| crystal | symmetry | system | theory | result |
|---|---|---|---|---|
| Ba3La3InO9 | R3 | - | HSE | calculated energy gap 4.18 eV |
| Ca4TiN4 | P-1 | uniaxial ε_[001] = -3%, ε⊥ = 0 | r²SCAN | average nearest-neighbour interatomic distance 2.132 Å; minimum distance from Ti to its nearest neighbors 1.925 Å; longest Ti–X distance (X = first-shell neighbor) 1.957 Å |
| YRu3AlSn | P-6m2 | - | r²SCAN | average volume per atom 18.2 A^3/atom |
| Co3Cu3Sn2 | Pmmm | -2% uniaxial strain along [010] | GGA-PBEsol | longest Sn–X distance (X = first-shell neighbor) 2.648 Å; mean ε_trans 0.757 % |